Calculated properties

Q: What does r2SCAN give for Ga4IrRe (space group F222)?
A: The magnetic moment is 0.0 μB/atom.

Q: What does r2SCAN give for Cs2TaNbTe6 (space group Fm-3m)?
A: The volume is 34 Å³/atom.

Q: What does HSE06 give for CuMoO4-III (space group P-1)?
A: The calculated band gap is 3.4 eV.

Q: What does r2SCAN+rVV10 give for BiYSe3 (space group Pna21)?
A: The volume is 29 Å³/atom.

Q: What does r2SCAN give for NiAs-type CoS (space group P63/mmc)?
A: The magnetic moment is 0.0 μB/atom.

Task: estimate the r2SCAN+rVV10 result for RhLi3Si (space group Cmcm).
Answer: density 3.51 g/cm³, energy above competing phases 27 meV/atom, cohesive energy 3.54 eV/atom and states at Fermi level 0.28 per eV per atom

Task: estimate the r2SCAN+rVV10 result for Ca3AuN (space group Pm-3m).
Answer: density 5.02 g/cm³, energy above competing phases 29 meV/atom, cohesive energy 3.90 eV/atom and states at Fermi level 0.48 per eV per atom

Task: estimate the r2SCAN result for FeTiN2 (space group I41/amd).
Answer: calculated band gap 0.0 eV

Q: What does r2SCAN+U give for YScF6 (space group Fm-3m)?
A: The formation energy is -4.3 eV/atom.

Q: What does HSE06 give for TlLuO2 (space group R-3m)?
A: The calculated least direct gap is 2.15 eV.

Task: estimate the r2SCAN+rVV10 result for CuMgNi3O5 (space group C2/m).
Answer: density 6.27 g/cm³ and cohesive energy 4.95 eV/atom

Task: estimate the PBE result for Be2LiBS4 (space group Pc).
Answer: formation energy -0.9 eV/atom

Task: estimate the HSE06 result for NbLaBa2O6 (space group I4/m).
Answer: formation energy -3.1 eV/atom

Task: estimate the r2SCAN+rVV10 result for InLu3Se6 (space group C2/m).
Answer: formation energy -1.7 eV/atom

Q: What does r2SCAN give for ZnMgBaN2 (space group P-3m1)?
A: The density is 5.60 g/cm³, the energy above competing phases is 120 meV/atom and the cohesive energy is 3.51 eV/atom.

Q: What does HSE06 give for zinc-blende ZnTe?
A: The calculated least direct gap is 2.15 eV, the density is 5.51 g/cm³ and the energy above competing phases is -417 meV/atom.
When it is measured, the band gap is 2.26 eV (bulk) and the density is 5.641 g/cm³ (sphalerite type, 298 K, X-ray diffraction).

Task: estimate the r2SCAN result for Mg2CdBi2 (space group P3m1).
Answer: volume 28 Å³/atom

Q: What does r2SCAN give for HfVP (space group Pnma)?
A: The formation energy is -1.2 eV/atom.

Q: What does BEEF-vdW give for gamma′-Ni3Al (space group Pm-3m)?
A: The volume is 12 Å³/atom.

Task: estimate the r2SCAN result for Fe2ZrP2 (space group Pnma) (spin-paired calculation).
Answer: formation energy -0.8 eV/atom

Task: estimate the r2SCAN+U result for SnNiCu2O4 (space group P2/m).
Answer: calculated band gap 0.9 eV

Task: estimate the r2SCAN result for IrF5 (iridium pentafluoride) (space group C2221).
Answer: largest atomic moment 0.84 μB, magnetisation 0.00 T and lead of parallel spins over the best other order -1 meV per magnetic atom

Task: estimate the r2SCAN+D4 result for SF4 (sulphur tetrafluoride) (space group Fdd2).
Answer: formation energy -1.7 eV/atom

Task: estimate the r2SCAN+U result for CoNi4O8 (space group C2/m) (remark: the magnetic order is undecided).
Answer: largest atomic moment 1.67 μB, magnetisation 0.09 T and lead of parallel spins over the best other order -2 meV per magnetic atom